Mo3Se2S4, 2D slab / DFT-PBEsol (remark: doubtful: it includes the strain energy of another functional's geometry) / E_mix (reference: MoSe2 and MoS2 sheets of the same type) -3.414 meV atom⁻¹
MoSeS, sheet / PET-OMAD-S (machine-learned potential) (remark: doubtful: the cell and its end members may not have kept one structure) / E_mix (reference: MoSe2 and MoS2 sheets of the same type) -3.294 meV atom⁻¹